Crystal, Space group, System, Theory, Remark, Result
Al3Sc6Cd2Mg, "C2/m, monoclinic", -, PBEsol, -, lowest zone-center optical phonon frequency (negative if imaginary) 40.73 cm-1
Ba2Zn2GeSn, "P-6m2, hexagonal", -, SevenNet-l3i5 (machine-learned potential), without LO-TO splitting, top zone-centre optical mode 170 cm-1
AgAuLa2Mg4, "Pm, monoclinic", -, r2SCAN, -, formation energy -0.4 eV/atom
SiGeS4, "I-4, tetragonal", "-3% biaxial strain in the (100) plane, other dimensions held", HSE06, -, electron effective mass 0.84 mₑ